Task: estimate the vdW-DF-C09 result for MoIr7 (space group P-6m2) (remark: doubtful: it includes the strain energy of another functional's geometry).
Answer: formation energy -0.13 eV/atom